DFT results

| compound | symmetry | system | functional | remark | result |
|---|---|---|---|---|---|
| HfZrO4 | Pm | 3/3 SL | DFT (PBEsol) | doubtful | electron effective mass 1.29 m_e |
| BaAuP | I-4m2 | - | DFT (LDA) | - | density of states within about 0.4 eV of the Fermi level 0.270 states/eV per atom |
| SrAuZn | Pnma | - | SevenNet-l3i5 (machine-learned potential) | - | volume 24.5 Å³/atom |
| CoPdPt6Si2Ge2 | Pm | 1/1 SL | DFT (r2SCAN) | doubtful: it includes the strain energy of another functional's geometry | formation energy -0.45 eV/atom |